{"compound": "(0001) face of wurtzite-structure ZnO after hydroxylation, carrying 5.6 OH bridges per nm²", "system": "O atom (in CH4GaO; bonded to H and Ga, and to Zn of the surface) of the adsorbed product of the step O-GaMe2* + H2O → O-GaMe(OH)* + CH4 (earlier: GaMe3 binds at O-H and loses Me as CH4), areal coverage of 0.92 per square nanometer", "method": "r2SCAN ΔSCF on r2SCAN+rVV10 geometries", "remark": "its lab check passed, but had no case like this; the slab has an unscreened polarization field; the slab's own field lowers the top's lines by roughly 0.2 eV against the substrate's; the product may have lower forms", "O 1s binding energy (referenced to the vacuum level of the adsorbate-free surface, calibrated to one measured line) [eV]": 535.05, "O 1s binding energy shift relative to the substrate peak [eV]": 1.77, "O 1s initial-state shift vs. the substrate line [eV]": 0.54}